First-principles data

* bare amorphous InGaZnO4, surface Zn atom (bonded to 3 O, and to Cl of the adsorbate; 1.7 Å below the adsorbate-free surface's top heavy atom) beside intact adsorbed SiMe3Cl, coverage 0.86 per nm²: r2SCAN on r2SCAN+rVV10 geometries (remark: one small patch, and a learned potential made the glass; at best metastable, as a reacted form is lower) ground-state QTAIM charge of Zn 1.27 e, Q_Bader of Zn (final state, incl. core-hole charge) 1.85 e
* fluorinated wurtzite ZnO(0001), with 5.6 bridging F per nm², surface Zn atom (bonded to 3 O and 2 F; 1.1 Å below the surface's top heavy atom; one of 6 alike): r2SCAN on r2SCAN+rVV10 geometries (remark: the slab has an unscreened polarization field) ground-state QTAIM charge of Zn 1.36 e, Q_Bader of Zn (final state, incl. core-hole charge) 1.94 e